The (100) face of tetragonal VSiSb [P4/nmm] (slab thickness = 7.0 Å) was studied in r2SCAN, where its density of states within about 0.2 eV of the Fermi level equals 0.332 states/eV per atom, its spin polarisation near the Fermi level equals -56.48 % and its largest spin moment on one atom equals 1.784 μB.

The (110) face of tetragonal Ba5Mg [P4/mmm] (slab thickness = 6.1 Å) was studied in PET-MAD-S 1.6 (machine-learned potential), where its surface energy equals 0.31 J/m².

Within PBEsol, orthorhombic BaSrAgCuO4 [Pmmm] is found to have a mean distance from Ba to its 8 nearest neighbours of 2.747 Å.

The neutral B vacancy (V(B)) in tetragonal BaAg2BSe4 [I-42m] (32 atoms/cell) was studied in r2SCAN, where its density of states within about 0.4 eV of the Fermi level equals 0.421 states/eV per atom.